DFT results

Within harmonic transition-state theory on rev-vdW-DF2, the surface reaction cyclo[C(CCH)CCHCHCHCH](ads) → cyclo[C(C)CCHCHCHCH](ads) + CH(ads) on Ru(10-15) (remark: this method missed its lab check on barriers) is found to have a base-10 logarithm of the forward reaction rate constant in s⁻¹ at 200 °C of 3.0, a base-10 logarithm of the forward reaction rate constant in s⁻¹ at 300 °C of 4.8, a base-10 logarithm of the forward reaction rate constant in s⁻¹ at 400 °C of 6.1 and a log10 kb (s⁻¹ per site, unit coverages) at 300 °C of 1.5.
Within r²SCAN, Sn on Si's site next to interstitial H in diamond cubic Si in Fd-3m (charge +1, Cs symmetry, local vibrational mode: the highest of 2, mainly a stretch of Si-H) is found to have a fraction of the mode's kinetic energy localized on the defect's H atom of 0.98 and a vibration angle of the defect's H atom from a ⟨111⟩ direction of 6 degrees.